| crystal | symmetry | functional | calculated band gap with spin-orbit coupling [eV] |
|---|---|---|---|
| Mg6Pt5Rh | Cmmm | r2SCAN | 0.00 |
| Fe4IrMo | F-43m | r2SCAN | 0.00 |
| Br8NaRb4Tl3 | R-3m | HSE06 | 4.04 |
| Rb5Hg2F12 | C2/m | r2SCAN | 0.00 |